DFT results

crystal & system & method & E_vac − E_CBM [eV] \\
\hline
MnCaCl4 & point defect Cr_Mn in a sheet, sublattice concentration 1/6 & HISS & 3.05 \\